Computed values

When antifluorite Mg2Ge (Fm-3m) is calculated with the RPA on a second structure type (on r2SCAN's orbitals), the relative energy of the rutile form by the RPA is 221 meV per atom and the absolute RPA energy difference from the rutile form is 221 meV per atom.